Computed values

the Ir vacancy on Si-terminated MnP-type IrSi(011), ideal cut, lowest-energy termination by RPBE (remark: the same calculation in r2SCAN missed its lab check on pure metals' adatoms; the perfect crystal would probably distort at 0 K; a lower path may exist; the crystal distorts easily, so it may depend on the cell; may not be converged with the cell's size) → diffusion activation energy Q = E_f + Em along [100], stoichiometric crystal at 300 °C 3.36 eV, effective diffusion barrier across [100], formation energy plus migration barrier, stoichiometric crystal at 300 °C 3.94 eV
Rh₂Si (space group Pnma, no. 62), Rh_Si-V_Si pair by DFT-PBEsol (remark: the same calculation in r2SCAN missed its lab check on diffusion in compounds; a lower path may exist) → activation enthalpy for diffusion parallel to c, ΔHf + ΔHm, at stoichiometry and 300 °C 6.16 eV
Ni adatom on Si-terminated fluorite NiSi2(311), ideal cut, lowest-energy termination by DFT-r2SCAN (remark: this method missed its lab check on pure metals' adatoms; its lowest form is Ni on Si's site plus Si adatom; which defect holds an off-stoichiometry is unsure; a lower path may exist; a lower form of the defect may exist; this ideal face wouldn't be stable in equilibrium) → diffusion activation energy Q = E_f + Em along [01̄1], stoichiometric crystal at 300 °C 1.75 eV, effective diffusion barrier across [01̄1], formation energy plus migration barrier, stoichiometric crystal at 300 °C 2.66 eV
Ru₂Si (space group Pnma, no. 62), Si_Ru-V_Ru pair by RPBE (remark: the same calculation in r2SCAN missed its lab check on diffusion in compounds; a lower path may exist) → activation enthalpy for diffusion parallel to c, ΔHf + ΔHm, at stoichiometry and 300 °C 3.52 eV
ZrSi2 (space group Cmcm), Si vacancy by DFT-PBEsol (remark: the same calculation in r2SCAN missed its lab check on diffusion in compounds) → activation enthalpy for diffusion parallel to c, ΔHf + ΔHm, at stoichiometry and 300 °C 1.62 eV
HfSi₂ (space group Cmcm, no. 63), vacancy on the Si sublattice by RPBE (remark: the same calculation in r2SCAN missed its lab check on diffusion in compounds) → activation enthalpy for diffusion parallel to c, ΔHf + ΔHm, at stoichiometry and 300 °C 0.89 eV